V3PdSb3 (Cm) was studied in r²SCAN+rVV10, where its E_f equals -0.25 eV atom⁻¹.